DFT results

Formula, Symmetry, Theory, Result
Ca2PdAu3, Pmm2, r2SCAN, C44 10.4 GPa; C55 18.3 GPa; C66 20.9 GPa
Ta3WRu2, Imma, r2SCAN, number of electrons in occupied 5d states per Ta atom 3.8; band center ε_5d − E_F of occupied Ta states -3.46 eV; number of electrons in occupied 5d states per W atom 5.1; band center ε_5d − E_F of occupied W states -2.89 eV; number of electrons in occupied 4d states per Ru atom 7.3; band center ε_4d − E_F of occupied Ru states -3.65 eV
NiSi, C2/m, r2SCAN, mean Bader basin volume V_Bader of Ni 12.2 Å3; mean Bader basin volume V_Bader of Si 11.8 Å3
Zr4Co2Zn5, P2/m, r2SCAN, number of electrons in occupied 4d states per Zr atom 3.4; band center ε_4d − E_F of occupied Zr states -2.04 eV; number of electrons in occupied 3d states per Co atom 7.9; band center ε_3d − E_F of occupied Co states -2.14 eV; number of electrons in occupied 3d states per Zn atom 9.9; band center ε_3d − E_F of occupied Zn states -7.26 eV
TiNbO4, P21/c, r²SCAN+U, electron effective mass 0.90 m_0
C8H4CuN4NiS4, P42/mmc, HSE06, calculated band-gap energy 1.49 eV
K3Mg2NpS6, C2/m, r2SCAN, mean atomic volume 23.8 Å³/atom
MnRh12Pt3, P4/mmm, r2SCAN, Mn–Rh nearest-neighbor distance 2.68 Å; Rh–Rh nearest-neighbor distance 2.68 Å; Rh–Pt nearest-neighbor distance 2.70 Å
PbTeO4 (lead tellurate), C2/c, r2SCAN, number of electrons in occupied 5p states per Te atom 1.3; centroid of the occupied Te 5p PDOS (E_VBM = 0) -5.81 eV; number of electrons in occupied 2p states per O atom 5.0; centroid of the occupied O 2p PDOS (E_VBM = 0) -2.61 eV
Cu2AgAu8, Cmmm, r2SCAN, Drude plasma energy ħΩ_p 6.58 eV; rms Fermi velocity ⟨v_F²⟩^(1/2) 11.1 ×10⁵ m/s; λ × ρ_0 13.0 ×10⁻¹⁶ Ω m²; smallest principal plasma frequency 6.40 eV; maximum Drude plasma frequency 6.67 eV; ρλ product along the best axis 12.2 ×10⁻¹⁶ Ω m²
Na3CrV2Te6, C2/m, r²SCAN+rVV10, number of electrons in occupied 5p states per Te atom 4.7; band center ε_5p − E_F of occupied Te states -2.57 eV
K2GaI3, Immm, r²SCAN+rVV10 shifted to the HSE06 gap, photon energy at which the direct absorption coefficient reaches 1 μm⁻¹ 3.57 eV; calculated E_onset − E_g 0.08 eV; photon energy at which the direct absorption coefficient reaches 10 μm⁻¹ 3.58 eV; α_direct at λ = 589 nm 0.00 per μm; limiting efficiency of a 0.5-micrometre-thick solar cell based on the direct absorption spectrum 1.0 %
Li3PaGe2Se6, C2/m, r2SCAN, number of electrons in occupied 6d states per Pa atom 2.8; number of electrons in occupied 5f states per Pa atom 1.6; centroid of the occupied Pa 5f PDOS (E_VBM = 0) -1.54 eV; number of electrons in occupied 4s states per Ge atom 1.9; centroid of the occupied Ge 4s PDOS (E_VBM = 0) -6.35 eV; number of electrons in occupied 4p states per Ge atom 1.8
Rb3AmO4, P2/c, r²SCAN shifted to the HSE06 gap, index of refraction at 589 nm approximately perpendicular to the bc-plane 1.94; refractive index at 589 nm for light polarized along b 2.25; principal refractive index at 589 nm (axis inclined 3° to c) 2.96
Yb2MnH6, Fm-3m, r2SCAN, Yb local moment 0.47 μB; Mn local moment 0.05 μB
K2Cr2TiTe6, C2/m, r²SCAN+rVV10, Cr–Te nearest-neighbor distance 2.75 Å; Ti–Te nearest-neighbor distance 2.78 Å; K–Te nearest-neighbor distance 3.46 Å
NiPtAl2, Fm-3m, r2SCAN, Ni–Al nearest-neighbor distance 2.58 Å; Pt–Al nearest-neighbor distance 2.58 Å
Al3AsTe3, Cm, r²SCAN+rVV10, energy above hull (E_hull) 23 meV atom⁻¹; atomisation energy per atom 3.64 eV atom⁻¹; D_calc 4.46 g/cm³; formation enthalpy with spin-orbit coupling -0.519 eV atom⁻¹
VNiRuGe, I-4m2, r2SCAN, Drude plasma energy ħΩ_p 2.26 eV; rms Fermi velocity ⟨v_F²⟩^(1/2) 3.06 ×10⁵ m/s; λ × ρ_0 32.3 ×10⁻¹⁶ Ω m²; smallest principal plasma frequency 2.07 eV; maximum Drude plasma frequency 2.35 eV; ρλ product along the best axis 29.2 ×10⁻¹⁶ Ω m²
Li2Rh, P6/mmm, r2SCAN, mean Bader basin volume V_Bader of Li 3.5 Å3; mean Bader basin volume V_Bader of Rh 32.8 Å3
ScPd3Cu2, Cmmm, r2SCAN, Sc 3d projected DOS at the Fermi level (states/eV per Sc atom) 0.58; Pd 4d projected DOS at the Fermi level (states/eV per Pd atom) 0.17; Cu 3d projected DOS at the Fermi level (states/eV per Cu atom) 0.097
LaPTe, Pnma, r²SCAN+rVV10, interband imaginary permittivity ε″ at 3 eV 13; interband imaginary permittivity ε″ at 5 eV 11
TaIBr3, Immm, r²SCAN+rVV10, average QTAIM charge of Ta 1.88 e; average QTAIM charge of I -0.41 e; average QTAIM charge of Br -0.49 e
Sr7CaMnTi7O24, R3m, r²SCAN+U, formation energy from the elements -3.34 eV atom⁻¹